Formula & Symmetry & Case & Functional & Result \\
\hline
anti-CdCl2-type diyttrium carbide & - & +1.6% equibiaxial strain in (0001), other strain components zero & r2SCAN+D3(BJ)-ATM & mean density of states in a window of roughly ±0.2 eV centred on E$_{F}$ 0.783 states/eV per atom; Fermi velocity averaged over the Fermi surface 2.141 10⁵ m/s; total energy per atom referenced to zero strain 7.300 meV/atom; direction-averaged in-plane stress σ$_{ip}$ (positive for tension) 3.101 GPa \\
ordered Hg$_{0.5}$Cd$_{0.5}$Te & Pmc2$_{1}$, #26 & - & DFT-PBEsol & softest optical mode frequency at q = 0 (negative if unstable) 19.32 cm^-1; lattice thermal conductivity at 300 K, averaged over x, y and z 1.546 W/m-K; average lattice thermal conductivity of the isotopically pure crystal at 300 K 1.551 W/m-K \\
NbMo$_{2}$Pt & Ama2, #40 & - & DFT-PBEsol & formation energy -0.23 eV per atom \\
Mo$_{2}$PtRh & P4/mmm, #123 & - & MS2 & mean density of states in a window of roughly ±0.2 eV centred on E$_{F}$ 0.642 states/eV per atom; Fermi velocity averaged over the Fermi surface 4.964 10⁵ m/s \\
NaAgYInI$_{6}$ & R3, #146 & (0001)-plane biaxial strain: -1% & hybrid DFT (HSE06) & softest optical mode frequency at q = 0 (negative if unstable) 26.72 cm^-1 \\
TiAlSi & P-62m & - & DFT (r2SCAN) & basal-plane resistivity due to electron-phonon scattering at 300 K 86.36 uOhm cm; phonon-limited resistivity along the c axis at 300 K 62.16 uOhm cm; λ 1.014; mean free path of electrons at 300 K 2.951 nm \\
ordered In$_{0.2}$Al$_{0.8}$As$_{0.8}$Sb$_{0.2}$ & R3m, #160 & - & DFT (LDA) & effective mass of electrons 0.08 m₀ \\
LaIrH6 & R-3m & -1.2% biaxial strain in the (11-20) plane & r2SCAN+D3(BJ) & cell volume per atom 9.1 A^3/atom \\
Y$_{2}$AuCuGe$_{2}$ & P3m1, #156 & - & PET-OMAD-S (machine-learned potential) & G$_{VRH}$ 52.40 GPa; polycrystalline Young's modulus (Hill) 133.3 GPa; elastic constant C$_{11}$ 185.1 GPa; elastic constant C$_{12}$ 81.92 GPa; elastic constant C$_{13}$ 66.98 GPa; elastic constant C$_{33}$ 110.8 GPa \\
LiFe$_{2}$Si & Fm-3m, #225 & - & mBEEF & cell volume per atom 10.2 A^3/atom \\
LuWN$_{3}$ & P2$_{1}$/m, #11 & - & MS0 & calculated minimum direct energy gap 1.354 eV \\
YScAg$_{2}$ & Fm-3m, #225 & - & DFT-PBEsol & softest optical mode frequency at q = 0 (negative if unstable) 65.48 cm^-1 \\